formula & case & method & remark & absorption energy of H relative to ½ H$_2$(g) (negative = exothermic) [eV] & ΔE vs. H(ads) [eV] \\
\hline
subsurface interstitial H under the Si/Ti-terminated C54-TiSi$_2$(131) surface & Miller indices for a < b < c, hydrogen at 1.4 atoms/nm², lowest-energy site 0–2.15 Å deep & RPBE on rescaled rev-vdW-DF2 geometries & the same calculation in rev-vdW-DF2 missed its lab check on pure metals & 0.57 & 0.70 \\